First-principles data

When AgMnO$_{2}$ in C2/m, no. 12 is calculated with r²SCAN+U, the density is 6.55 g/cm³, the energy above competing phases is 69 meV/atom and the states at Fermi level is 0.44 per eV per atom. When SrV2O6 in C2/m (no spin) is calculated with DFT-r2SCAN, the density is 3.66 g/cm³ and the cohesive energy is 5.94 eV/atom. When CsBH$_{4}$S$_{4}$ in Cc, no. 9 is calculated with DFT-r2SCAN, the energy of formation is -0.53 eV/atom. We ran r²SCAN+rVV10 on CaTi2N2Cl4 in C2/m and found that its net moment is 0.00 μB/atom.